compound	space group	functional	remark	bulk over shear modulus	longitudinal sound speed [km/s]	transverse sound speed [km/s]	mean sound speed [km/s]	Debye temperature [K]	minimum lattice thermal conductivity [W/(m K)]
gold iridium sulfide (AuIr2S4)	Fd-3m, cubic	r2SCAN	metallic, and in good metals electrons carry most of the heat	4.04	4.32	1.86	2.10	238	0.65
zirconium gold nitride (Zr4AuN2)	Cmcm, orthorhombic	r2SCAN	metallic, and in good metals electrons carry most of the heat	1.97	5.98	3.29	3.67	433	1.1